Simulation summary

Task: estimate the r2SCAN result for Al2MgTe4 (I-4, tetragonal).
Answer: bulk elastic modulus 30 GPa

Task: estimate the r2SCAN result for Hf3N2 (C2/m).
Answer: bulk elastic modulus 215 GPa

Q: What does r2SCAN give for NiSi3Sr (I4mm, tetragonal)?
A: The bulk elastic modulus is 97 GPa.

Task: estimate the r2SCAN result for monoclinic lanthanum orthoniobate.
Answer: bulk elastic modulus 102 GPa
Measurements on it find a bulk modulus of 111 GPa.

Task: estimate the r2SCAN+U result for FFeO3Se (P2_1/c, monoclinic).
Answer: bulk elastic modulus 71 GPa

Task: estimate the r2SCAN result for I2O6Pb3Se2 (C2/c, monoclinic).
Answer: bulk elastic modulus 21 GPa

Task: estimate the r2SCAN+U result for CuCd2(PO4)2 (P-1).
Answer: bulk elastic modulus 83 GPa

Q: What does r2SCAN give for O4Y2Zn (Fd-3m, cubic)?
A: The bulk elastic modulus is 131 GPa.

Task: estimate the r2SCAN result for Ge11PtTa18 (C2, monoclinic).
Answer: bulk elastic modulus 211 GPa

Task: estimate the r2SCAN+rVV10 result for Bi2CoHf6 (P-62m, hexagonal).
Answer: bulk elastic modulus 126 GPa

Task: estimate the r2SCAN+U result for Cu2MgO4 (I4_1/amd, tetragonal).
Answer: bulk elastic modulus 84 GPa

Q: What does r2SCAN give for SiTi8 (I4/mmm, tetragonal)?
A: The bulk elastic modulus is 122 GPa.

Task: estimate the r2SCAN result for BLa3N2O3 (Pnma, orthorhombic).
Answer: bulk elastic modulus 133 GPa

Task: estimate the r2SCAN result for lithium monouranate (Li2UO4) (Pnma, orthorhombic).
Answer: bulk elastic modulus 80 GPa

Task: estimate the r2SCAN result for sulvanite-type copper vanadium selenide.
Answer: bulk elastic modulus 40 GPa

Q: What does r2SCAN give for Co2Fe5 (C2/m, monoclinic)?
A: The bulk elastic modulus is 194 GPa.

Q: What does r2SCAN give for C3Hf4N (R-3m, rhombohedral)?
A: The bulk elastic modulus is 252 GPa.

Q: What does r2SCAN give for yttrium sesquioxide (Y2O3) (R-3, rhombohedral)?
A: The bulk elastic modulus is 147 GPa.
Experimentally, Y2O3 (Ia-3) has a bulk modulus of 145 GPa.

Task: estimate the r2SCAN+U result for CrF4Tl (C2/c, monoclinic).
Answer: bulk elastic modulus 45 GPa

Q: What does r2SCAN+rVV10 give for Nb25S48 (Cm, monoclinic)?
A: The bulk elastic modulus is 58 GPa.

Task: estimate the r2SCAN result for NNi2Ta4 (Fd-3m, cubic).
Answer: bulk elastic modulus 260 GPa

Task: estimate the r2SCAN+rVV10 result for CaSnF6 (R-3).
Answer: bulk elastic modulus 19 GPa

Q: What does r2SCAN give for Ti3VGa2N2 (P3m1)?
A: The bulk elastic modulus is 170 GPa.

Q: What does r2SCAN+rVV10 give for Sr5Sb3 (P63/mcm)?
A: The bulk elastic modulus is 34 GPa.